First-principles data

Calculations on a free-standing (001) film of 6 cation layers cut from monoclinic (P21/c) ZrO2 (with 2 × (O replaced by NH) on each face per 27 Å² cell) with r2SCAN+rVV10 (remark: not checked against measurements; sensitive to the arrangement of H; the k-mesh can miss a band edge) yield an electron affinity from the bulk CBM, averaged over both surfaces of 1.75 eV.

Calculations on interstitial Ir in β-Si3N4 (P63/m) (net spin 1 μB at charge -2 and 0 μB at charge -3, in a metastable form at charge -2) with HSE (remark: one charge is never the lowest (negative U)) yield a ΔQ (-2/-3) of 3.33 amu^½ Å and a maximum displacement of any atom between the q = -2 and q = -3 geometries of 0.27 angstrom.

Calculations on an O atom (bonded to 3 In at 2.12 to 2.38 Å) in low-density a-InGaZnO4 (ρ = 4.75 g/cm³) (defect-free, quenched sample 3) with LAK on r2SCAN geometries (remark: such values missed their lab check; a learned potential made the glass) yield a C_Q(¹⁷O) of 5.13 MHz.

With r2SCAN-D4//ωB97X-D3(BJ), we obtain for the product complex of the gas-phase ligand exchange MoF5 + AlH3 → MoHF4 + AlH2F (doublet) (remark: not checked against measurements) a ΔH_298 with respect to the isolated reactants of -254.8 kJ/mol.